Simulation summary

GGA-PBE run on AlGaAsP [Cm] (remark: doubtful: it includes the strain energy of another functional's geometry) finished: alloy formation enthalpy from the Cm parent compounds GaAlAs₂ and GaAlP₂ = 1.563 meV atom⁻¹